PET-OMAD-S (machine-learned potential) run on MgSiO3 post-perovskite (Cmcm), -1% biaxial strain in the (001) plane finished: energy relative to the unstrained cell = 2.596 meV/atom, mean in-plane stress, positive in tension = -5.216 GPa
r²SCAN run on rhombohedral indium oxide, -3% [11̄00] uniaxial strain finished: energy relative to the unstrained cell = 7.489 meV/atom, uniaxial stress, positive in tension = -6.028 GPa
PET-OMAD-S (machine-learned potential) run on intermetallic Nb₂Mo₅ (C2/m, no. 12), (001) biaxial strain, ε = -3% finished: energy relative to the unstrained cell = 35.48 meV/atom, mean in-plane stress, positive in tension = -12.46 GPa
PET-OMat-S (machine-learned potential) run on Ba2SrAl2SnO9 (P-3m1), +0.75% biaxial strain in the (0001) plane finished: energy relative to the unstrained cell = 1.270 meV/atom, mean in-plane stress, positive in tension = 2.099 GPa
GGA-PBEsol run on In₄Al₃Sb₂As₅ (R3m, no. 160), (101̄0) plane strained biaxially by -2.4%, remaining dimensions unchanged finished: energy relative to the unstrained cell = 13.81 meV/atom, mean in-plane stress, positive in tension = -3.527 GPa
r²SCAN run on LaScO₂Se (Cmcm, no. 63), +1.2% [100] uniaxial strain finished: energy relative to the unstrained cell = 1.037 meV/atom, uniaxial stress, positive in tension = 1.652 GPa
MACE-MPA-0 (machine-learned potential) run on ZrNiGe₄ (zirconium nickel germanide) (P4/mmm, no. 123), (001) biaxial strain, ε = +2% (remark: doubtful: it relaxed to a cell whose proportions differ from the given one's by over 8%) finished: energy relative to the unstrained cell = 3.654 meV/atom, mean in-plane stress, positive in tension = 1.633 GPa
SevenNet-l3i5 (machine-learned potential) run on intermetallic Ti₂Cu₃ (I4/mmm, no. 139), (001) biaxial strain, ε = +0.5% finished: energy relative to the unstrained cell = 0.237 meV/atom, mean in-plane stress, positive in tension = 0.545 GPa
r²SCAN run on KTaO₃ (potassium tantalate) (Pm3̄m, no. 221), (110) biaxial strain, ε = +1% finished: energy relative to the unstrained cell = 3.053 meV/atom, mean in-plane stress, positive in tension = 4.069 GPa
PET-OMat-S (machine-learned potential) run on Fe6Cu3PdNi2 (P4/mmm), -1.5% biaxial strain in the (001) plane finished: energy relative to the unstrained cell = 3.444 meV/atom, mean in-plane stress, positive in tension = -3.118 GPa
MACE-MPA-0 (machine-learned potential) run on FeCo2Ge (P4/mmm), -1.6% biaxial strain in the (001) plane finished: energy relative to the unstrained cell = 1.640 meV/atom, mean in-plane stress, positive in tension = -1.228 GPa
PET-OMat-S (machine-learned potential) run on MgV₂P₂O₁₀ (C2/m, no. 12), +1% [010] uniaxial strain finished: energy relative to the unstrained cell = 0.931 meV/atom, uniaxial stress, positive in tension = 2.385 GPa
SOGGA run on wurtzite-stannite Ag₂HgSnSe₄, -2% [001] uniaxial strain finished: energy relative to the unstrained cell = 1.949 meV/atom, uniaxial stress, positive in tension = -1.140 GPa
r²SCAN run on alpha-lead dioxide, +1.6% [001] uniaxial strain finished: energy relative to the unstrained cell = 1.251 meV/atom, uniaxial stress, positive in tension = 1.992 GPa
EAM (force field) run on intermetallic Ti₃Cu₄ (I4/mmm, no. 139), (001) plane strained biaxially by +2.4%, remaining dimensions unchanged finished: energy relative to the unstrained cell = 10.69 meV/atom, mean in-plane stress, positive in tension = 4.541 GPa
PET-OMat-S (machine-learned potential) run on chalcopyrite cadmium germanium arsenide (I4̄2d, no. 122), (100) biaxial strain, ε = -3.6% finished: energy relative to the unstrained cell = 16.81 meV/atom, mean in-plane stress, positive in tension = -2.941 GPa
PET-OMat-S (machine-learned potential) run on InGa₅P₆ (indium gallium phosphide) (Pmm2, no. 25), +1.5% shear, axes [100] and [010] finished: energy relative to the unstrained cell = 0.499 meV/atom, shear stress = 0.472 GPa
GGA-PBEsol run on Cd3CaO4 (Cmmm), +0.5% biaxial strain in the (001) plane finished: energy relative to the unstrained cell = 0.365 meV/atom, mean in-plane stress, positive in tension = 1.055 GPa
GGA-PBEsol run on Ba₂SrI₆ (barium strontium iodide) (P6̄2m, no. 189), -1.6% [112̄0] uniaxial strain finished: energy relative to the unstrained cell = 0.939 meV/atom, uniaxial stress, positive in tension = -0.485 GPa
GGA-PBEsol run on RuIn3 (P42/mnm), -0.5% uniaxial strain along [100] finished: energy relative to the unstrained cell = 0.231 meV/atom, uniaxial stress, positive in tension = -0.617 GPa
SevenNet-0 (machine-learned potential) run on Lu4ZrAg5 (P4/mmm), +3.6% shear strain between [001] and [110] finished: energy relative to the unstrained cell = 2.096 meV/atom, shear stress = 0.831 GPa
LDA run on NbIr (P4/mmm), -1% uniaxial strain along [001] (remark: doubtful) finished: energy relative to the unstrained cell = 1.678 meV/atom
MACE-MPA-0 (machine-learned potential) run on InGaAl10N10As2 (P1), +2% uniaxial strain along [100] finished: energy relative to the unstrained cell = 2.602 meV/atom, uniaxial stress, positive in tension = 3.311 GPa
AM05 run on SrPd₄O₈ (strontium palladium oxide) (R3̄m, no. 166), (0001) plane strained biaxially by +3%, remaining dimensions unchanged finished: energy relative to the unstrained cell = 20.93 meV/atom, mean in-plane stress, positive in tension = 7.001 GPa